delafossite CuInO2
functional: r²SCAN
In quadrupolar coupling magnitude: 145 MHz
highest-frequency In NQR line: 24.2 MHz
EFG tensor eigenvalue Vzz for O: 1.51 ×10²¹ V/m²
O quadrupolar asymmetry parameter ηQ: 0.00
O quadrupolar coupling magnitude: 0.936 MHz
highest-frequency O NQR line: 0.281 MHz

Y3CuAu3 (space group Imm2)
functional: r²SCAN
electronic density of states at the Fermi level N(EF): 0.61 per eV per atom

Rh2GaSn (space group No. 123)
functional: r²SCAN
real part of the relative permittivity at 633 nm: 1.7
Im(ε) at 633 nm: 19

Fe3RhIr3 (space group No. 176), 193Ir Mössbauer spectrum
functional: r²SCAN
δ(Ir) relative to metallic Ir: 0.50 mm/s

MgPd6In5 (space group Cmmm)
functional: r²SCAN
Fermi-level DOS projected onto Pd 4d orbitals (per eV per Pd atom): 0.20
Fermi-level DOS projected onto In 5s orbitals (per eV per In atom): 0.071
Fermi-level DOS projected onto In 5p orbitals (per eV per In atom): 0.34

Sn3Te (space group No. 123)
functional: r2SCAN+rVV10
real part of the relative permittivity at 633 nm: -29
Im(ε) at 633 nm: 39

BaAg4Zn4 (space group No. 87)
functional: r²SCAN
bare conduction-electron plasma energy Ep: 4.79 eV
smallest principal value of unscreened ħω_p: 4.31 eV
lowest plasmon excitation energy: 7.62 eV
−Re(ε)/Im(ε) at a wavelength of 633 nm: 1.2
opaque-surface solar absorptance α_sol: 26 %
visible transmittance T_vis at a film thickness of 10 nm: 33 %

Cs2NaAsS4 (space group C2/m)
functional: r2SCAN+rVV10
theoretical band gap: 2.3 eV

MgInTiS4 (space group No. 74)
functional: r²SCAN
normalized first moment of the occupied S 3p projected density of states about the VBM: -3.43 eV

Sc3Fe2Ge3 (space group No. 63)
functional: r²SCAN
mean Sc Bader volume: 11.9 Å^3
mean Fe Bader volume: 15.8 Å^3
mean Ge Bader volume: 23.1 Å^3

PbCdI4 (space group No. 12)
functional: r2SCAN shifted to the HSE06 gap with spin–orbit coupling
refractive index at 589 nm for light polarized almost perpendicular to the bc plane: 2.55
refractive index for 589 nm light polarised parallel to the b-axis: 2.66
refractive index at 8° from [001] at a wavelength of 589 nm: 2.70

Li3Hg (space group No. 225)
functional: r²SCAN
real part of the relative permittivity at 633 nm: -15
Im(ε) at 633 nm: 3.5

CaScNi2P2 (space group No. 164)
functional: r²SCAN
nearest-neighbour bond length d(Ni–P): 2.20 Å
nearest-neighbour bond length d(Sc–Ni): 2.80 Å
nearest-neighbour bond length d(Ca–P): 3.03 Å

Mg16Al13 (space group No. 8)
functional: r²SCAN
shear modulus: 26.7 GPa
Young's modulus E: 68.9 GPa
Poisson ratio: 0.29
density ρ: 2.17 g/cm³
bulk modulus: 54.7 GPa
universal anisotropic index: 0.42

PmBiPa2O8 (space group No. 47)
functional: r2SCAN shifted to the HSE06 gap
RI at 589 nm (along a): 2.38
refractive index for 589 nm light polarised parallel to the b-axis: 2.39
index of refraction along c at a wavelength of 589 nm: 2.38

CoSb2O3Cl2 (space group No. 2)
functional: r2SCAN+U+rVV10
n(Co 3d) per atom summed over filled states: 7.2
normalized first moment of the occupied Co 3d projected density of states about the VBM: -2.72 eV
n(Sb 5s) per atom summed over filled states: 1.6
normalized first moment of the occupied Sb 5s projected density of states about the VBM: -6.34 eV
n(Sb 5p) per atom summed over filled states: 1.5
normalized first moment of the occupied Sb 5p projected density of states about the VBM: -3.57 eV